DFT results

Compound; System; Method; Remark; Cation off-centring along the armchair axis at path coordinate s = 0.18 Å [angstrom]; Cation off-centring along the armchair axis at path coordinate s = 0.4 Å [angstrom]; Cation off-centring along the armchair axis at path coordinate s = 0.64 Å [angstrom]; Cation off-centring along the armchair axis at path coordinate s = 0.84 Å [angstrom]; Cation off-centring along the armchair axis at path coordinate s = 1.02 Å [angstrom]; Cation off-centring along the armchair axis at path coordinate s = 1.25 Å [angstrom]
SnS-type monolayer of SnGeSe₂ (Ge and Se above, Sn and Se below); homogeneous ferroelectric switching, lattice constants fixed, s the path length over all atoms; r2SCAN+rVV10; not checked against measurements; 0.42; 0.27; 0.11; 0.14; 0.09; -0.09